{"formula": "Cu8Mo3SO19F", "sg": "Pm", "xc": "DFT-HSE06", "mean atomic volume [Å³/atom]": 13.8}
{"formula": "MgRe2Al", "sg": "P4mm", "xc": "DFT-r2SCAN", "mean atomic volume [Å³/atom]": 15.2}